| Compound | Case | Method | Remark | Sc-Br bond length in the transition state (breaking bond) [Å] | ν_imag of the transition state (magnitude, slab frozen) [1/cm] | net Bader charge on the adsorbate in the activated complex [e] | ZPVE correction to the forward barrier height [eV] |
|---|---|---|---|---|---|---|---|
| elementary step ScBr3* → ScBr2* + Br* over Al/Sc-terminated Al3Sc(111) with 16.4 Al adatoms per nm² | in-plane cell area 1.16 nm² | rev-vdW-DF2 | the barrier may be too high, as the path starts above the reactants' lowest state | 3.89 | 23 | -0.80 | -0.01 |